Simulation summary

Within r²SCAN, trigonal Sn₂RuZr₆ (space group P3̄m1, #164) is found to have a cell volume per atom of 21.9 Å3/atom.